Calculated properties

With PET-OMAD-S (machine-learned potential), we obtain for C15 CaNi2 (ε_biax = +2.4% in the (001) plane) a volume of 15.1 Å³/atom. With MACE-MPA-0 (machine-learned potential), we obtain for rhombohedral NbRu3O8 (space group R-3) a lowest optical phonon at the zone centre (negative if imaginary) of -157.6 cm⁻¹.